Computed values

Task: estimate the r2SCAN meta-GGA result for a neutral Zr-on-Sc antisite in ScHfZr6 (Amm2) (32-atom cell, from the pure elements).
Answer: defect formation energy 0.10 eV

Q: What does r2SCAN+D3(BJ) give for the neutral N vacancy (V_N) in AgNCO (Cmcm, No. 63) (32-atom cell, from the pure elements)?
A: The defect formation energy is -0.80 eV.

Q: What does PBEsol+D3(BJ) give for a neutral As-on-Ga antisite (site 2 of 2) in GaBAs2 (Fmm2) (32-atom cell, from the pure elements) (remark: doubtful: it includes the strain energy of another functional's geometry)?
A: The defect formation energy is 1.61 eV.

Q: What does r2SCAN meta-GGA give for a neutral Si interstitial (Si_i) in Ti4SiC2As (P-6m2, No. 187) (32-atom cell, from the pure elements)?
A: The defect formation energy is 0.76 eV.

Q: What does GGA-PBEsol give for neutral Cu at an interstitial site (Cu_i) in Ca2RbCl5 (Immm, No. 71) (32-atom cell, from the pure elements)?
A: The defect formation energy is 3.39 eV.

Q: What does r2SCAN+rVV10 give for a neutral vanadium antisite on the Te site (site 1 of 4) in VMo3Te8 (P-6m2, No. 187) (36-atom cell, from the pure elements)?
A: The defect formation energy is 2.78 eV.

Q: What does DFT-LDA give for the neutral S vacancy (V_S) (site 7 of 7) in Mo2Ta2S7Te (P3m1, No. 156) (36-atom cell, from the pure elements) (remark: doubtful: it includes the strain energy of another functional's geometry)?
A: The defect formation energy is 3.51 eV.

Q: What does GGA-PBEsol give for a neutral Al antisite on the Cu site (Al_Cu) in Al2Cu2Co2TiHf (P-4m2, No. 115) (32-atom cell, from the pure elements)?
A: The defect formation energy is -0.08 eV.

Task: estimate the PET-OMat-S (machine-learned potential) result for neutral Xe at an interstitial site (Xe_i) in W2N (P6_3/mmc, No. 194) (24-atom cell, W-rich).
Answer: defect formation energy 18.54 eV

Q: What does GGA-PBEsol give for a neutral Cu antisite on the Au site (Cu_Au) (site 3 of 3) in Cu2Au5Mn (Pbam, No. 55) (32-atom cell, from the pure elements)?
A: The defect formation energy is 0.20 eV.

Task: estimate the r2SCAN+D3(BJ) result for a neutral Te-on-Se antisite (site 1 of 3) in Pt5S4Se3Te3 (P3m1) (45-atom cell, from the pure elements).
Answer: defect formation energy 0.20 eV

Task: estimate the vdW-DF2 result for a neutral As vacancy (site 1 of 3) in La2Cu3AuAs4 (P-4m2) (40-atom cell, from the pure elements) (remark: doubtful: it includes the strain energy of another functional's geometry).
Answer: defect formation energy -1.03 eV

Task: estimate the r2SCAN meta-GGA result for a neutral Si vacancy (next to 3 Ge, 4 Mo, 2 Si and 1 V) in VMo3Ge5Si3 (Pm) (24-atom cell, from the pure elements).
Answer: defect formation energy 3.56 eV

Task: estimate the r2SCAN+D3(BJ) result for the neutral Se vacancy (V_Se) (next to 2 Hf and 1 Ta) in TaHfTiSe6 (P1, No. 1) (36-atom cell, from the pure elements).
Answer: defect formation energy 3.05 eV

Task: estimate the PET-OMAD-S (machine-learned potential) result for a neutral Al antisite on the Sc site (Al_Sc) in AlGa2Sc2 (P4/mbm, No. 127) (30-atom cell, from the pure elements).
Answer: defect formation energy 1.81 eV

Task: estimate the HSE06 hybrid DFT result for a neutral Pt antisite on the Hf site (Pt_Hf) (site 1 of 2) in a sheet of PtHf3S8 (36-atom cell, from the pure elements).
Answer: defect formation energy 4.03 eV